Calculated properties

We ran r²SCAN on Fe₂Mn₂NiPd (P2/m) and found that its average DOS within approximately ±0.2 eV of the Fermi level is 0.693 states/eV per atom, its degree of spin polarisation around EF is -56.81 % and its maximum spin magnetic moment on a single atom is 3.679 μ_B.
When As₂GaGeRu₄Sr₂ (Amm2) is calculated with r²SCAN, the enthalpy of formation is -0.6 eV atom⁻¹.
We ran r²SCAN on AlRh₂Ti (P4/mmm) and found that its mean atomic volume is 14 Å³ per atom.
When tetragonal LaO₄V (uniaxial strain ∥ [001]: +2%) is calculated with PBEsol, the min. optical phonon freq. at Γ (imag. as negative) is 84.14 cm-1, the mean κ_lat (T = 300 K) is 6.685 W/m·K, the lattice thermal conductivity κ⊥ (normal to c) at room temperature is 6.078 W/m·K, the phonon thermal conductivity along the c-axis at room temperature is 7.898 W/m·K and the mean phonon thermal conductivity κph at room temperature, excluding phonon-isotope scattering is 6.690 W/m·K.